phonons at Γ and the response to a field (r2SCAN+rVV10) predicts that ZnBa2S3 in Pnma, #62 has an AMSET input static dielectric constant ε0 of 12.0 and an effective polar optical phonon energy of 32 meV.

phonons at Γ and the response to a field (r2SCAN+rVV10) predicts that GaCdAgTe3 in Cc, #9 (temperature: 600, bands: hse06, carriers: electrons, doping: 19) has an AMSET input static dielectric constant ε0 of 11.9 and an effective polar optical phonon energy of 20 meV.

phonons at Γ and the response to a field (r2SCAN) predicts that GaInCu2TeS3 in P1, #1 (temperature: 600, bands: hse06, carriers: holes, doping: 19) has an AMSET input static dielectric constant ε0 of 11.9 and an effective polar optical phonon energy of 32 meV.

phonons at Γ and the response to a field (r2SCAN) predicts that BiRuTe in P21/c (temperature: 600, bands: hse06, carriers: electrons, doping: 19) has an AMSET input static dielectric constant ε0 of 37.3 and an effective polar optical phonon energy of 25 meV.

phonons at Γ and the response to a field (r2SCAN) gives RbCu3Se2 in P-3m1 an AMSET input static dielectric constant ε0 of 7.0 and an effective polar optical phonon energy of 13 meV.

phonons at Γ and the response to a field (r2SCAN+rVV10) predicts that Al2TeS2 in I41md has an AMSET input static dielectric constant ε0 of 7.5 and an effective polar optical phonon energy of 41 meV.

phonons at Γ and the response to a field (r2SCAN+rVV10) gives AgMg2AlTe4 in I-42m an AMSET input static dielectric constant ε0 of 8.1 and an effective polar optical phonon energy of 32 meV.

phonons at Γ and the response to a field (r2SCAN+rVV10) gives GaLa2N3 in C2/c, #15 an AMSET input static dielectric constant ε0 of 35.9 and an effective polar optical phonon energy of 56 meV.